Calculated properties

An Al-on-Ta substitution in ditantalum silicide [I4/mcm] (1 out of 16) was studied in HISS, where its density of states within about 0.4 eV of the Fermi level equals 0.379 states/eV per atom.